Computed values

| compound | system | theory | remark | quadrupole coupling C_Q of ¹⁷O [MHz] | field-gradient asymmetry η |
|---|---|---|---|---|---|
| amorphous InGaZnO4 of low density (5.24 g/cm³) | O atom (bonded to 1 In and 2 Zn; to 1 In, 1 Ga and 2 Zn without the defect; 2.93 Å from the defect) at interstitial H (charge -1; as H on metal; nearest metals Ga at 1.5 Å, Zn at 2.7 Å, Ga at 2.8 Å, Ga at 3.0 Å and In at 3.0 Å) | r²SCAN | such values missed their lab check; a learned potential made the glass; usually not the lowest form at this charge | 2.61 | 0.77 |